First-principles data

At the B2GP-PLYP-D3(BJ)//ωB97X-D3(BJ) level, the gas-phase dissociative ionization e⁻ + Ti(NEt2) → Ti⁺ + NEt2 + 2 e⁻ (remark: not checked against measurements; a ground state's spin is unsure; an electronic state is unsure) shows a minimum energy thermochemically required for the reaction at 0 K of 9.55 eV.
At the harmonic transition-state theory on optB88-vdW//rev-vdW-DF2 level, CCHCHC(C)CHC* dissociation into CCHCHCCHC* and C* on Ru(0001) (remark: the same calculation in rev-vdW-DF2 missed its lab check on barriers) shows a log10 of the forward rate coefficient in s⁻¹ at 200 °C of 4.0, a log10 of the forward rate coefficient in s⁻¹ at 300 °C of 5.6, a log10 of the forward rate coefficient in s⁻¹ at 400 °C of 6.8 and a lg(k$_{rev}$/s⁻¹) at 300 °C, site-normalised, unit coverages of 3.5.